DFT (LDA) gives the (001) surface of Au4Ag3 (Immm) (10.0 Å film) (remark: doubtful: it includes the strain energy of another functional's geometry) a surface energy per unit area of 1.70 J m-2. DFT-HSE06 predicts that an YAuAgIn(110) slab (F$\bar{4}$3m, No. 216) (t$_{film}$ = 7.3 Å) (remark: doubtful: it includes the strain energy of another functional's geometry) has a surface energy per unit area of 1.04 J m-2. DFT-r2SCAN predicts that a VPd$_2$Ag(110) slab (P4/mmm, No. 123) (t$_{film}$ = 3.9 Å) has a surface energy per unit area of 1.61 J m-2. DFT-HSE06 predicts that the (010) surface of Yb2OS2 (P21/c) (10.0 Å film) (remark: doubtful: it includes the strain energy of another functional's geometry) has a surface energy per unit area of 1.18 J m-2.